{"formula": "regular Si–Si bond near the Si(001)/SiO2 interface", "case": "0.2 Å into the amorphous SiO2 from interface 2, total charge 0, reaction: Si-Si + HCl → Si-Cl + H-Si", "xc": "r2SCAN+rVV10", "remark": "one path at one site in one model; an end point may not be fully relaxed; the path dips below its end; not checked against measurements", "final-state energy relative to the isolated neutral site and gas-phase HCl [eV]": 1.67}